First-principles data

RPBE predicts that a single W adatom on bare θ-TaN(0001), ending in Ta (remark: the same calculation in r2SCAN+rVV10 missed its lab check on metal adatoms) has an adatom binding energy relative to the free atom (negative = bound) of -5.991 eV.
HSE06 (relaxed in HSE06) gives N on O's site in amorphous In-Ga-Zn oxide (In:Ga:Zn = 1:1:4) (at an O site originally bonded to Zn at 1.97 Å, Zn at 1.97 Å, In at 2.08 Å, In at 2.48 Å) (remark: a learned potential made the glass; not checked against measurements, and a related check on crystals missed; the RPA puts such levels lower in energy; one site in one model) a (+/−) charge transition level below the CBM of 0.71 eV.
r2SCAN+rVV10 predicts that Cr-doped wurtzite AlN with Cr on 41.7% of cation sites (fully relaxed, single Al28Cr20N48 SQS) (remark: an electronic state is unsure) has a cell volume divided by the number of cation sites of 21.44 Å3, a c/a of 1.512, a mean wurtzite u value of 0.3982 and a M_tot per cell (spin only, FM start) of 60 Bohr magnetons.
DFT (r2SCAN) predicts that Si on Al's site in wurtzite AlN in P63mc (charge -1, atom: Al with 4 N at 1.90 to 2.00 Å and 1 Si at 2.45 Å, 2.5 Å from the defect) has a ground-state Bader charge of Al of 2.38 e and a defect-induced change in the Bader charge on aluminum of -0.02 e.
ωB97M-V without VV10//ωB97X-D3(BJ) predicts that gaseous Zn(EtCp)2 (name: bis(ethylcyclopentadienyl)zinc) has a permanent dipole moment of 1.44 D.
DFT (r2SCAN) predicts that the antiphase boundary on (112) in BeCu in Pm-3m (one half-crystal displaced by 1/2[11-1] relative to the other) (remark: this method missed its lab check) has a fault energy per unit area of 339 mJ/m².
r2SCAN+rVV10 predicts that wurtzite GaN with Zn on 16.7% of the cation sites and Si on 16.7% of the cation sites (stress-free, one quasi-random Ga32Zn8Si8N48 cell) has a mean Bader charge on Ga atoms of 1.67 e, a mean Bader charge on Zn atoms of 1.12 e, a mean Bader charge on Si atoms of 3.14 e and a mean Bader charge on N atoms of -1.83 e.
hybrid DFT (HSE06) gives interstitial B inside the layer in free-standing monolayer 2H-MoTe2 (remark: not checked against measurements) a neutral-defect formation energy with μ_B from α-B of 1.28 eV.
hybrid DFT (HSE06) predicts that a single F atom adsorbed on a suspended h-BN monolayer (remark: not checked against measurements) has an E_f(q = 0), F2 gas reference of -0.33 eV.
PBEsol + Boltzmann transport with a constant relaxation time predicts that Pd5TlP in P4/mmm (r2SCAN structure) (remark: the same calculation in r2SCAN missed its lab check on Hall coefficients for a constant mean free path; the mean Hall coefficient's sign depends on the scattering that is assumed) has an ordinary low-field Hall coefficient R_H for B ∥ a at 295 K (negative for electrons) of 1.97 ×10⁻¹⁰ m³/C, a low-field ordinary Hall coefficient R_H at 295 K for B ∥ c of 3.74 ×10⁻¹⁰ m³/C and a direction-averaged initial slope dρ_H/dB of the ordinary Hall resistivity at 295 K (negative if electron-like) of 2.56 ×10⁻¹⁰ m³/C.
harmonic transition-state theory on rev-vdW-DF2 gives the step in which adsorbed CCHCCHCH(C)O and adsorbed O react to give adsorbed CCHCCCH(C)O and adsorbed OH on Ru(10-15) (remark: this method missed its lab check on barriers) a log10 of the forward rate coefficient in s⁻¹ per surface site at 200 °C, for unit coverages of the reactants of -4.0, a log10 of the forward rate coefficient in s⁻¹ per surface site at 300 °C, for unit coverages of the reactants of -0.8, a log10 of the forward rate coefficient in s⁻¹ per surface site at 400 °C, for unit coverages of the reactants of 1.4 and a common logarithm of the rate constant of the back reaction in s⁻¹ per site, at 300 °C and unit coverages of 1.9.
ωB97M-V/SMD//B3LYP-D4 with no outer waters gives [Ru(C2H7NO)2(H2O)2]3+ (solvent: water) (octahedral, doublet, ligand bound by 2 alcohol OH and 2 amine N, protonated at coordinated alcohol O ×2; ligand, in any protonation state: ethanolamine) an energy of the highest occupied molecular orbital of -10.414 eV, a LUMO energy (may be a diffuse state) of -1.587 eV, a continuum solvation energy of -1758.6 kJ/mol and a dipole moment (origin at the center of mass) of 3.87 D.
transition-state theory on optB88-vdW//r2SCAN+rVV10 predicts that the reaction Mo(CO)6 → MoC6O6(NH2)* (in which the surface's Si-N bond parts, with what it took from the surface in brackets) at a full inhibitor layer of methanesulfonic acid (bound by MeSO3H + NH2* → CH3SO3* + NH3; 3.4 per nm²), less one molecule per cell, on a-Si3N4 surface bearing 4.3 NH2 groups and 4.3 NH groups per nm² (surface cell area 1.16 nm², p = 10 Pa) (remark: not checked against measurements; its edge-sharing tetrahedra may be unusually reactive; one patch of a glass that a learned potential made; the product can fall back, so it assumes a further step that takes 1 s; the slab has a lower form; with estimated vibrations) has a log10 of the site-normalised net rate (s⁻¹) at 150 °C, parallel reactions not considered of -17.1, a log10 of the site-normalised net rate (s⁻¹) at 250 °C, parallel reactions not considered of -16.1 and a log10 of the site-normalised net rate (s⁻¹) at 350 °C, parallel reactions not considered of -15.6.
rev-vdW-DF2 predicts that CH_ads on cobalt (0001) has a nearest surface Co distance from adsorbate C of 1.86 angstrom and an intra-adsorbate C–H bond length of 1.10 angstrom.
DFT (r2SCAN) gives an O atom (bonded to 4 In; 3.96 Å from the defect) at an O vacancy (charge 0; the missing O was bonded to 4 In; nearest metals In at 2.0 Å, In at 2.0 Å, In at 2.4 Å, In at 2.7 Å and In at 4.0 Å) in am-In2O3 (remark: such values missed their lab check; a learned potential made the glass; it may ionize in a larger cell) a ¹⁷O quadrupole coupling C_Q (eQV_zz/h) of -2.41 MHz and a quadrupolar asymmetry parameter η_Q of 0.50.
ωB97M-V//PBE0-D3(BJ) gives the gas-phase reaction SiH2(NHtBu)2 + HF → SiH2F(NHtBu) + tBuNH2 (remark: not checked against measurements) a ΔrH(298 K) of -86.6 kJ/mol, a ΔG_r at 298 K and 1 bar of -99 kJ/mol, a ΔG_r at 500 K and 1 bar of -108 kJ/mol and a ΔG_r at 700 K and 1 bar of -117 kJ/mol.
r2SCAN+rVV10 gives I-adsorbed Pt(111) (θ = 7.5 I/nm², initially adsorbate-free surface) (lateral cell area of 0.80 nm²) (remark: a rebuilt layer, which a real surface needn't reach; from a provisional projection; r2SCAN+rVV10's magnetism here may be an artefact) a mean I-Pt ICOHP for added iodine bonded to 2 Pt of -2.23 eV and an ICOBI_avg (I–Pt) for added I with 2 I–Pt bonds of 0.40.
harmonic transition-state theory on rev-vdW-DF2 predicts that the reaction CH3NH* → CH2NH* + H* on Al-terminated γ-TiAl(110) (remark: this method missed its lab check on barriers) has a decadic logarithm of the forward rate coefficient in s⁻¹ at 200 °C of -0.4, a decadic logarithm of the forward rate coefficient in s⁻¹ at 300 °C of 1.9, a decadic logarithm of the forward rate coefficient in s⁻¹ at 400 °C of 3.5 and a common logarithm of the rate constant of the back reaction in s⁻¹ per site, at 300 °C and unit coverages of 3.7.
ωB97M-V//ωB97X-D3(BJ) predicts that the gas-phase dissociation BH(OtBu)⁺ → B(OtBu)⁺ (as loosely held pieces) + H (remark: not checked against measurements) has a dissociation energy at 0 K of 4.80 eV.
hybrid DFT (HSE06) predicts that Nb on Si's site in 4H-SiC in P63mc (on the 2a site with 4 C neighbours at a mean 1.88 Å) has a distance between Nb and its nearest neighbor C in the +1 charge state of 2.01 angstrom, an off-centre displacement of the Nb atom at charge +1 of 0.06 angstrom, a distance between Nb and its nearest neighbor C in the 0 charge state of 2.03 angstrom, an off-centre displacement of the Nb atom at charge 0 of 0.16 angstrom, a distance between Nb and its nearest neighbor C in the -1 charge state of 2.07 angstrom and an off-centre displacement of the Nb atom at charge -1 of 0.28 angstrom.
CCSD(T)//ωB97X-D3(BJ) gives the dissociation of CH2BrI into CH2Br and I in the gas phase (remark: not checked against measurements) a ΔE_diss(0 K) of 2.10 eV.
DFT-PBEsol predicts that Y-doped wurtzite Al0.75Sc0.25N with Y on 8.33% of cation sites ((0001) thin film under -2% biaxial strain, one quasirandom Al32Sc12Y4N48 supercell, monodomain state) (remark: not checked against measurements) has an e33 of 1.96 C m⁻², an e31 of -0.79 C m⁻², an e15 of -0.46 C m⁻² and an effective piezoelectric stress coefficient e31,f of a clamped film of -1.84 C m⁻².
r2SCAN+rVV10//rev-vdW-DF2 predicts that the reaction SiF* → F* + Si* on Si-terminated C49-TiSi2(021) (axes a < c < b) (remark: not checked against measurements) has a reaction energy at infinite separation of the adsorbed species of 0.20 eV.
r2SCAN+rVV10 gives the reaction MoO2Cl2 → MoO2Cl* + Cl* (dissociative adsorption) on bare (-111) surface of monoclinic ZrO2 (1.33 nm² slab cell) (remark: this method missed its lab check on barriers; no saddle was found; the barrier from the intact adsorbed state is unknown) an E_a (relative to the path's starting point) of 0.00 eV.